## Al6WO12 (R-3)
a learned potential, quasi-harmonic to first order, on a structure that the potential relaxed and DFT didn't results
αc (300 K, MLIP): 5.0 10⁻⁶/K